{"compound": "rhombohedral Li₂HfCl₆", "space_group": "R-3", "method": "rVV10", "calculated energy band gap [eV]": 3.90}